First-principles data

Crystal  Space group  System  Method  Remark  ΔHf [eV/atom]  measured
Ta3Mo3C4Si2  P-3m1, trigonal  -  revPBE  doubtful: it includes the strain energy of another functional's geometry  -0.32  -
Cu2BiSbS4  P2_1/m, monoclinic  -  r²SCAN+D3(BJ)  doubtful: it includes the strain energy of another functional's geometry  -0.39  -
NaSc2AuO4  C2/m  -  GGA-PBEsol  doubtful: it includes the strain energy of another functional's geometry  -2.51  -
WMoSe4  -  nanosheet  GGA-PBEsol  -  -0.53  -
Cs3RbF4  Cmmm, orthorhombic  -  r²SCAN+D3(BJ)  doubtful: it includes the strain energy of another functional's geometry  -2.89  -
RuIr  P4/mmm, tetragonal  -  SevenNet-0 (machine-learned potential)  -  -0.03  -
KLaHfO4  P4/nmm, tetragonal  -  MACE-MPA-0 (machine-learned potential)  -  -3.26  -
Sr2HfSnO6  I4/m, tetragonal  -  DFT-LDA  -  -3.35  -
rock-salt PbSe  -  initial structure: rock salt  r²SCAN+rVV10+SOC  -  -0.57  formation enthalpy = -102.9 kJ/mol (298 K)
CdMg3O4  Cm, monoclinic  -  PW91  -  -2.27  -
SrTiNi2Bi2  R3m, rhombohedral  -  PET-OMat-S (machine-learned potential)  -  -0.34  -
CoPtPdNi  Pm, monoclinic  -  PET-OMat-S (machine-learned potential)  -  -0.04  -